DFT results

Formula, Symmetry, System, Theory, Remark, Result, measured
tetragonal Cs2Pb2Cl3Br3, P-4m2, at 2 GPa, r²SCAN, -, orientationally averaged effective hole mass (harmonic average) 0.155 m₀, -
SiP, -, "sheet, +2% biaxial strain in its plane", r²SCAN, -, conduction-band effective mass 0.28 m₀, -
hexagonal Ti3Ir3GeSi2, P-6, -1% biaxial strain in the (0001) plane, PBEsol, -, strain perpendicular to the (0001) plane 0.888 %, -
orthorhombic Cr3NiB2C, Cmcm, -, PBE, -, formation enthalpy -0.21 eV/atom, -
RuCo3Si8, Cmmm, -1.5% biaxial strain in the (001) plane, PBEsol, doubtful, E_strain 4.967 meV per atom, -
h-boron nitride, P6_3/mmc, -3% uniaxial strain along [1-100], rev-vdW-DF2, -, lattice parameter a 2.458 angstrom; lattice parameter c 6.530 angstrom; D_calc 2.367 g/cm^3; average nearest-neighbor distance 1.419 angstrom; minimum distance from N to its nearest neighbors 1.419 angstrom; largest N–ligand distance in the first coordination shell 1.440 angstrom, "unstrained BN (h-BN, P63/mmc): density 2.27 g/cm³; unstrained BN (hexagonal, P63/mmc): a = 2.5, c = 6.7 Å"
W2MoS4Se2, -, "two-dimensional (2D) nanosheet, +2% biaxial strain in its plane", HSE06@PBE, -, calculated band gap Eg 2.02 eV, -
MoFeP, Pnma, +1% uniaxial strain along [001], PBEsol, -, calculated band gap Eg 0.00 eV, -